Q: What does r2SCAN+rVV10 give for the band of the symmetric N-H stretch of hydrogen-bonded NH2 bonded to Si (one mode per cell) at the reacting site after the step N-H* + Hf(MeCp)2Me(OMe) → N-Hf(MeCp)2(OMe)* + CH4 on β-Si3N4(0001) with 6.0 NH2 and 6.0 NH per nm² (1.5 nm² cell) (remark: such values missed their lab check in r2SCAN+rVV10; the product may have lower forms; rough for a hydrogen-bonded group)?
A: The anharmonic wavenumber estimated from a Morse potential is 3330 cm^-1.